First-principles data

When Zn substituting for Co in Co2FeAl in Fm-3m (1 in 16) is calculated with GGA-PBEsol, the substitution energy is 1.0 eV.
When a neutral In antisite on the Hf site (site 4 of 5) in tetragonal Hf₁₂In₃Mg in P4/mmm, #123 (32-site supercell) is calculated with r²SCAN, the average outward displacement of the defect's nearest neighbors is 0.010 Å and the largest host-atom relaxation distance is 0.065 Å.
When monoclinic BCGa₂V₄ in Pm, #6 is calculated with MS-B86bl (remark: doubtful: it includes the strain energy of another functional's geometry), the mixing enthalpy with respect to R3m V₂GaC and R3m V₂GaB is -9.943 meV/atom.
When the (001) surface of KGeTe3 in P-1 (13.0 Å film) is calculated with GGA-PBEsol, the EA is 3.2 eV.